Simulation summary

Crystal & Symmetry & Case & Theory & Result \\
\hline
ZrSrTe$_6$ & - & two-dimensional structure, under an in-plane biaxial strain of +0.75% & PET-OMat-S (machine-learned potential) & E(ε) − E(0) 1.431 meV atom⁻¹; mean in-plane 2D stress (positive = tensile) 1.257 N/m \\
trigonal Mo$_2$W & P$\bar{3}$m1 & +3.6% isotropic strain within the (0001) plane & PET-OMat-S (machine-learned potential) & E(ε) − E(0) 53.15 meV atom⁻¹; average in-plane stress (tensile positive) 14.56 GPa \\
Ta2Nb3C5 & R-3m & +1% biaxial strain in the (0001) plane, other dimensions held & PET-OMat-S (machine-learned potential) & E(ε) − E(0) 4.675 meV atom⁻¹; average in-plane stress (tensile positive) 6.437 GPa \\
tetragonal Ti$_2$TaBa$_3$O$_9$ & P4/mmm & strained +3.38% in shear between [100] and [001] & r2SCAN meta-GGA & E(ε) − E(0) 5.273 meV atom⁻¹; τ 3.807 GPa \\